formula & symmetry & case & theory & result & expt. \\
\hline
potassium zinc phosphide (KZnP) & #194 & - & r2SCAN+rVV10 & magnetic moment 0.00 μB per atom & - \\
Pb2GeS4 & #14 & - & HSE & calculated least direct gap 2.81 eV; calculated band gap with spin-orbit coupling 2.36 eV & band gap = 2.29 eV (α, monoclinic) \\
ZnMgGeTe3 & #160 & - & HSE & calculated band gap 1.85 eV & - \\
In-Pb compound InPb3 & #221 & - & r²SCAN & formation energy 0.01 eV per atom & - \\
strontium copper arsenide (SrCu2As2) & #139 & - & GGA-PBEsol & volume 18.4 Å³ per atom & - \\
strontium titanium nitride (SrTiN2) & #129 & - & r2SCAN+rVV10 & static dielectric constant 24.3 & - \\
lead tantalum oxide (Pb3Ta4O13) & #160 & - & HSE & formation energy -2.47 eV per atom & - \\
tin iodide (SnI2) & #62 & - & optB88-vdW & volume 40.5 Å³ per atom & - \\
rubidium tantalum oxide (RbTaO3) & #160 & - & r²SCAN & electronic permittivity 4.79; lowest optical vibration at Γ 135 cm⁻¹; highest vibration at Γ, with the longitudinal shift 744 cm⁻¹; mean frequency of the polar vibrations 169 cm⁻¹ & - \\
radium barium iodide (Ra3BaI8) & #221 & - & r2SCAN+rVV10 & calculated band gap 4.02 eV & - \\
Ca4LiN2F3 & #12 & - & r²SCAN & density 2.83 g/cm³; energy above competing phases 17 meV/atom; cohesive energy 4.64 eV/atom & - \\
CuAlTe2 & I-42d & gap: HSE06, wavelength: 800, thickness: 500 & r2SCAN with independent particles and HSE06's gap, where absorption reaches 1 per μm & photon energy at which absorption reaches 1 per μm 2.30 eV & - \\